Calculated properties

- Sn-doped InP (F-43m, 6.25% of In sites substituted, 1.2×10²¹ cm⁻³), neutral dopants in a periodic supercell, lattice constants fixed at the undoped r2SCAN+rVV10 values, without SOC: LAK on r2SCAN geometries (remark: not checked against measurements; its carriers are neither clearly free nor bound) dopant-induced energy shift of the lowest level arising from conduction-band-edge splitting in the majority-spin channel -0.270 eV, spectral weight of the lowest level arising from conduction-band-edge splitting in the majority-spin channel 85 %, shift of the second-lowest majority-spin component of the split CBM relative to the undoped CBM 0.710 eV, spectral weight of the second-lowest level into which the conduction band edge splits (majority spin) 13 %
- the Rh adatom on Rh-terminated Pnma Rh2Si(100), ideal cut, lowest-energy termination: PBEsol (remark: the same calculation in r2SCAN missed its lab check on pure metals' adatoms) diffusion barrier Em along [010] 1.19 eV, Arrhenius activation energy for diffusion (formation + migration) in direction [010], stoichiometric material at 300 °C 1.75 eV
- SiON wet-etch step in which OH⁻ cleaves the Si-N bond of the model cluster Si(OSiH3)(NH2)2-NHSiH3 in water, microsolvated by 3 extra waters, 1 mol/L etchant, associative route: LC-ωPBE-D3(BJ)/SMD//B3LYP-D4 (remark: this method missed its lab check) Gibbs free energy of association of the separated reactants into the reactant complex at 25 °C 30.1 kJ/mol, Gibbs free energy of the first transition state (Si-O bond formation) relative to the separated reactants at 25 °C 61.7 kJ/mol, ΔG of the first intermediate (adduct) vs. separated reactants at 25 °C 18.9 kJ/mol, ΔG of TS2 vs. separated reactants (H transfer, 25 °C) 54.5 kJ/mol, Gibbs free energy of the second intermediate (adduct) relative to the separated reactants at 25 °C 55.9 kJ/mol, Gibbs free energy of the product complex relative to the separated reactants at 25 °C -15.0 kJ/mol
- α-quartz SiO2 (space group P3221), oxygen vacancy defect (Vac(O)), total magnetization (μB): 0 for q = 0, 1 for q = -1: HISS (remark: the same atoms are lower as another defect; this method missed its lab check) acceptor ionization energy (−1/0) 8.64 eV, transition level ε(−1/0) measured down from the CBM 0.34 eV
- α-Al2O3 (space group R-3c), interstitial C, net spin 1 μB at charge -1 and 0 μB at charge -2: DD-r2SCAN (remark: such values missed their lab check) vertical luminescence energy for conduction-band electron capture, initial defect charge -1 1.29 eV, E_opt (vertical), electron photoionization to the conduction band from charge -2 5.33 eV, vertical emission energy for radiative capture of a hole by the defect in charge state -2 4.82 eV, optical ionization energy (vertical) for hole detrapping from charge -1 8.86 eV
- hydrogen interstitial (H_i) in the vicinity of the Si(001)–SiO2 interface (structural model 3), 5.6 Å from interface 1 in a-SiO2, bonded to 1 O for q = +1 and to 1 Si for q = -1: TASK (remark: one site in one model; its depth differs with its charge; the same calculation in HSE06 missed its lab check) defect level (+1/-1) above EV of silicon 0.50 eV
- N2 adsorbed on the Si-precovered (15.4 nm⁻²), Co/Si-terminated (100) surface of CoSi, lateral cell area: 1.17 nm²: optB88-vdW//rev-vdW-DF2 (remark: the same calculation in rev-vdW-DF2 missed its lab check on clean surfaces; it binds differently on the clean surface) change in adsorbate binding energy from the clean surface (positive = weakened, negative = strengthened) 0.82 eV
- the aqueous cleavage of the In-O bond of [In(OH)3-OSi(OH)3]⁻ (a cluster model of a silicate of In) by H2O2 (keeping its O-O bond), 3 further explicit waters, etchant at 1 mol/L, a path on which the metal first binds the new group: r2SCAN-D4/SMD//B3LYP-D4 (remark: this method missed its lab check; the change with temperature is unreliable; the metal has fewer neighbors than in many solids, so may react far more easily than its film; the metal may hold too few waters; ωB97M-V's barriers on metals are below measured ones; forms with a further bridge, which can be much lower, were left out) log10 of the Eyring rate constant per bond (s⁻¹) at 80 °C and 1 M etchant 7.7